DFT results

gas-phase ion-pair formation e⁻ + BCl2(NEt2) → BCl(NEt2)⁺ + Cl⁻ + e⁻ by ωB97M-V//ωB97X-D3(BJ) (remark: not checked against measurements) → thermochemical threshold at 0 K 7.67 eV